DFT-r2SCAN run on V12Au3Al in Pmmm finished: field gradient Vzz (Al) = 0.47 ×10²¹ V/m², field gradient's asymmetry (Al) = 0.59, quadrupole coupling size (Al) = 1.66 MHz, highest NQR line (Al) = 0.470 MHz
DFT-r2SCAN run on Sr4Mg3 in P6/mmm finished: field gradient Vzz (Mg) = -0.63 ×10²¹ V/m², field gradient's asymmetry (Mg) = 0.61, quadrupole coupling size (Mg) = 3.04 MHz, highest NQR line (Mg) = 0.856 MHz
DFT-r2SCAN run on ordered Ba0.5Sr0.5PtGa in P-3m1 finished: field gradient Vzz (Ba) = -15.3 ×10²¹ V/m², field gradient's asymmetry (Ba) = 0.00, quadrupole coupling size (Ba) = 87.1 MHz, highest NQR line (Ba) = 43.5 MHz, field gradient Vzz (Sr) = -4.86 ×10²¹ V/m², field gradient's asymmetry (Sr) = 0.00
DFT-r2SCAN run on Zr2TiNi2Pd2As4 in Pm finished: field gradient Vzz (Ti) = -2.20 ×10²¹ V/m², field gradient's asymmetry (Ti) = 0.55, quadrupole coupling size (Ti) = 13.1 MHz, highest NQR line (Ti) = 2.73 MHz